Computed values

[r²SCAN] Si4O5N2/Si(001), Si dangling bond (backed by three Si, a model of the Pb1 centre) with added O near the interface, 1.1 Å into the Si from interface 2 (remark: one site in one model; the site was built around H, so may be tight; a lower structure may be missing; the passivant also bonds to other atoms; not checked against measurements): passivation energy relative to O2 molecules (negative if exothermic) with the Fermi level at Si midgap = -2.79 eV, passivation reaction energy (negative if exothermic) from H2O, releasing H2 (Fermi level at mid-gap of Si) = -0.31 eV
[HISS] Si dangling bond (backed by one Ge, one O and one Si) with added O near the interface of HfO2/SiO2 on Si0.75Ge0.25(001) strained to Si, 0.6 Å into the Si0.75Ge0.25 from interface 1, the upper (001) face of Si0.75Ge0.25 against SiO2 (remark: one site in one model; the site was built around H, so may be tight; a lower structure may be missing; the passivant also bonds to other atoms; not checked against measurements): defect passivation energy with a reservoir of O2 molecules and a mid-gap Fermi level in Si0.75Ge0.25 (negative for an exothermic reaction) = -3.47 eV, passivation reaction energy (negative if exothermic) from H2O, releasing H2 (Fermi level at mid-gap of Si0.75Ge0.25) = -0.71 eV
[HSE] Si dangling bond (backed by three O) with added O near the interface of SiO2 on Si(001), 3.1 Å into the amorphous SiO2 from interface 1 (remark: one site in one model; the site was built around H, so may be tight; a lower structure may be missing; the defect moves or rebonds away from this site; not checked against measurements): passivation energy relative to O2 molecules (negative if exothermic) with the Fermi level at Si midgap = -3.82 eV, passivation reaction energy (negative if exothermic) from H2O, releasing H2 (Fermi level at mid-gap of Si) = -1.20 eV
[r²SCAN] Si dangling bond (backed by three O) with added O near the interface of SiO2 on the polar faces of 4H-SiC, 4.6 Å into the amorphous SiO2 from interface 1, the Si face, (0001), of 4H-SiC against SiO2 (remark: one site in one model; the site was built around H, so may be tight; a lower structure may be missing; the passivant also bonds to other atoms; not checked against measurements): defect passivation energy (products minus reactants) for a molecular O2 reservoir, with E_F midway between the VBM and CBM of 4H-SiC = -3.38 eV, passivation reaction energy (negative if exothermic) from H2O, releasing H2 (Fermi level at mid-gap of 4H-SiC) = -0.90 eV